SnHfSi2O7 (space group C2, monoclinic) by AM05 (remark: doubtful) → harmonic mean of the directional hole effective masses 1.982 m₀